First-principles data

When the Ga2Te5 (10-1) surface (C2/m, #12) is calculated with r2SCAN+rVV10, the surface energy γ is 0.22 J m-2.

We ran r2SCAN on the MgTi2O4 (0001) surface (R3m, #160) and found that its surface energy γ is 1.50 J m-2.

When the (110) surface of Ag5SbS4 (Cmc21) is calculated with r2SCAN+rVV10, the surface energy γ is 0.58 J m-2.

When the AgTaWO6 (11-23) surface (R3, #146) is calculated with r2SCAN+rVV10 (remark: may be polar), the surface energy γ is 1.19 J m-2.